Calculated properties

1. aqueous-phase [Sr(SO₄)(OH)(H₂O)₅]−, capped trigonal prismatic, singlet, ligand bound by 1 sulfuryl O; ligand, in any protonation state: sulfate: B3LYP-D4/C-PCM with no outer waters bond length from Sr to the sulfuryl O of the ligand 2.550 Å, Sr–O distance to the hydroxido ligand 2.464 Å, length of the shortest Sr–OH₂ bond 2.576 Å, longest Sr–water bond distance 2.701 Å